First-principles data

WMoAl10 (space group P312) by r2SCAN => cell volume per atom 15.1 Å³ per atom